{"compound": "aqueous [Bi(H3SiO4)2(H2O)3]⁺", "system": "roughly square pyramidal, singlet, ligand bound by 2 O, protonated at O ×6; ligand, in any protonation state: silicate", "method": "ωB97M-V/SMD//B3LYP-D4 with no outer waters", "partial charge on Bi from IAO population analysis [e]": 1.84, "avg. IAO charge on a bound H3SiO4 ligand [e]": -0.57, "average H2O ligand charge (IAO) [e]": 0.10, "IAO partial charge of the most positively charged hydrogen atom [e]": 0.437}